Computed values

monoclinic La₈P₄S₃ (space group C2/m) | r2SCAN | unit-cell parameter a 11.92 Å | lattice parameter b 11.95 Å | cell parameter along the c axis 8.440 Å
iron, film, in (0001) orientation,, thickness of about 8 Å, with substitution of the outermost Fe by Ni | PBEsol (remark: doubtful) | average nearest-neighbor distance ⟨dNN⟩ 2.425 Å
Fe₄Zn₃, film, in (001) orientation,, ~10 Å slab cut parallel to {100} of the cubic parent structure, with Ag occupying the outermost Zn sites | PBEsol | average nearest-neighbor distance ⟨dNN⟩ 2.493 Å | thickness between the outermost atoms 8.944 Å | shortest interatomic distance between a substituted site and the remainder of the film 2.704 Å
(100) monoclinic Br₂Cl₄Cs₂Hf surface (space group C2/m), 6.4 Å thick film | PBEsol | EA 2.31 eV
YRh3P (space group I4mm), neutral P interstitial, 25-atom cell, from the pure elements | GAM (remark: doubtful: it includes the strain energy of another functional's geometry) | formation enthalpy 0.62 eV
rhombohedral Pd₃Te₈ (space group R3̄), neutral missing Pd atom (V_Pd), supercell of 33 atoms | HSE12s | density of states within about 0.4 eV of the Fermi energy 0.417 states/eV per atom
CaWO4 (space group P2/c), Ag substituting for Ca, 1 in 4 | r2SCAN+D3(BJ)-ATM | total spin moment per cell 1 Bohr magnetons | largest single-site spin moment (m_max) 0.473 Bohr magnetons
Ag₅Pt₂, film, in (100) orientation,, ~9 Å thick ({310} of the parent cubic lattice) | LDA | work function φ 5.37 eV
monoclinic Al₃BaPt₂Sr (space group Cm) | PET-MAD-S 1.6 (machine-learned potential) | transverse acoustic velocity vT in polycrystalline form 2.223 km s⁻¹ | Debye temperature from elastic constants 258.0 K
AlIn3Ge4O14 (space group R-3m) | MACE-MPA-0 (machine-learned potential) (remark: doubtful: the cell and its end members may not have kept one structure) | formation energy referenced to the Fd3̄m phases of In₂Ge₂O₇ and Al₂Ge₂O₇ -0.173 meV per atom
(112̄0) rhombohedral Al₃InP₂Sb₂ surface (space group R3m), 10.5 Å thick film | HSE06 | average nearest-neighbor distance ⟨dNN⟩ 2.478 Å | separation of the film's two opposite outermost atomic planes 9.349 Å | minimum interatomic distance 2.304 Å
orthorhombic Ga₂NiSc (space group Cmcm) | PBEsol | calculated band gap 0.00 eV